DFT results

DD-RSH-CAM gives the point defect Ba(Pb) in macedonite (lead(II) titanate) a minimum Ba–O interatomic distance in charge state 0 of 2.72 Å and an off-centre displacement of the Ba atom at charge 0 of 0.35 Å.